First-principles data

At the HSE06 level, the complex formed by O-site N and O-site N in rutile SnO₂ (P4₂/mnm) (charge -1, spin 1/2, about Cs symmetry, nucleus: Sn with 6 O at 2.04 to 2.07 Å, 4.7 Å from the atom with the most spin) (remark: the isotropic part lacks core polarization) shows a principal ¹¹⁹Sn hyperfine value (smallest in size) of 22.0 MHz, a principal ¹¹⁹Sn hyperfine value (middle in size) of 22.1 MHz and a principal ¹¹⁹Sn hyperfine value (largest in size) of 23.9 MHz.